DFT results

formula & symmetry & system & experiment & method & remark & result \\
\hline
In4SbTe3 & I4/mmm & - & - & r2SCAN & 94% if the elements aren't told apart & Wulff area fraction of the main facet family 63 % \\
Y2Zr2N3 & Cm & - & - & r2SCAN & - & G 105 GPa; E-modulus 258 GPa \\
Te2O5 & P2_1 & (001) surface plane & - & r2SCAN+rVV10 & - & semilocal EA 5.10 eV; semilocal IP 7.62 eV \\
Sr2PdAl2 & C2/c & (110) surface plane, sites: 1 & - & RPA, on RPBE's structures & - & adsorption energy ΔE_ads of O at the random-phase approximation (RPA) level -2.73 eV \\
Cu4Al7SiO16 & P2/m & - & - & r2SCAN+U & - & mass per unit volume 4.60 g cm⁻³; decomposition energy (negative if stable) 77 meV atom⁻¹; Fermi-level density of states 0.25 per eV per atom \\
Rb2US4 & I4/mmm & Fe_i & - & the study of a defect (r2SCAN+rVV10, against HSE06's band edges) & - & defect formation energy at mid-gap under the most favorable growth conditions 1.19 eV; interstitial E_f at EF = Eg/2 (elemental chemical potential) -0.51 eV \\
BaMg4Si3 & P4/mmm & - & - & r2SCAN+rVV10 & - & G 48 GPa; E-modulus 113 GPa \\
Fe2Co3Ge & P-3m1 & double counting: fixed, kelvin: 600 & - & r2SCAN+DMFT at 600 K with a fixed double counting, paramagnetic & - & DMFT spectral gap in the paramagnetic state 0.0 eV; maximum single-axis long-lived local moment of the paramagnetic phase from DMFT 2.55 μB; maximum instantaneous local moment along a single axis (DMFT) 2.77 μB \\
UCo3Si2 & C2/m & (001) surface plane & - & r2SCAN+rVV10 & - & specific surface energy 2.55 J/m² \\
Sc2GeTe & R-3m & - & - & r2SCAN & - & cell volume per atom 23.4 A^3/atom \\
ThB6 & Pm-3m & - & - & r2SCAN & - & G 131 GPa; E-modulus 323 GPa \\
chalcopyrite ZnGeP2 & I-42d & - & - & r2SCAN+rVV10 & no self-trapped carrier was found & self-trapped hole (STH) binding energy 0.00 eV \\
epsilon-TiO & - & - & TiO (phase not stated): density 4.95 g/cm³ (cubic), cohesive energy 1238.8 kJ/mol, or 6.4197 eV per atom (standard enthalpy of atomisation at 298 K) & r2SCAN+rVV10 & - & mass per unit volume 5.21 g cm⁻³; decomposition energy (negative if stable) -81 meV atom⁻¹; E_coh 6.75 eV atom⁻¹; Fermi-level density of states 0.09 per eV per atom \\
Pd8Ga2Te & Imma & (010) surface plane & - & r2SCAN & - & specific surface energy 0.97 J/m² \\
HfNi2 & I4/mmm & (110) surface plane & - & RPBE & - & adsorption energy of atomic nitrogen at the GGA-RPBE level -1.10 eV \\
Ba3Np2O7 & I4/mmm & - & - & r2SCAN & - & compression modulus 109 GPa \\
CdGa4As4S & R3m & (01-120) surface & - & r2SCAN+rVV10 & - & semilocal EA 4.47 eV; semilocal IP 5.22 eV \\
alpha-W2C & P-3m1 & (01-11) surface plane & - & r2SCAN & - & specific surface energy 1.81 J/m² \\
Y6CN2 & C2/m & (20-1) surface plane & - & r2SCAN+rVV10 & - & specific surface energy 1.08 J/m² \\
RbPbBr3 & Pnma & (101) surface plane & - & r2SCAN+rVV10 & - & specific surface energy 0.20 J/m² \\
Ba4SrAu2O8 & I4/mmm & - & - & r2SCAN & - & ΔEf -2.10 eV atom⁻¹ \\
rhombohedral Al4C3 & - & (0001) surface plane & - & band alignment in G0W0 (on r2SCAN's bands) & - & G0W0 ionization potential 5.00 eV; G0W0 electron affinity of the most stable surface 2.60 eV \\
Sc2O2(SO3) & P21/c & - & - & r2SCAN & - & ΔEf -2.88 eV atom⁻¹ \\
Th5GeS4 & Immm & (010) surface plane & - & r2SCAN & - & specific surface energy 0.87 J/m² \\